crystal & space group & functional & remark & result \\
\hline
CuBe$_2$BS$_4$ & #121 & r2SCAN meta-GGA & without LO-TO splitting & maximum zone-center phonon frequency (no LO-TO splitting) 664 cm^-1 \\
(001) K$_5$Sr$_2$O$_2$ surface & #123 & r2SCAN meta-GGA & - & surface energy σ 0.07 J/m² \\
MoB$_2$S$_4$ & #156 & r2SCAN+rVV10 & - & shear elastic modulus 43 GPa; elastic modulus (E) 104 GPa \\
Zr$_7$N$_6$Cl$_2$ & #164 & r2SCAN meta-GGA & - & density ρ 6.26 g/cm³; energy above the convex hull of competing phases 38 meV/atom; cohesive energy of the solid 6.66 eV atom⁻¹; density of states at the Fermi level 0.35 per eV per atom \\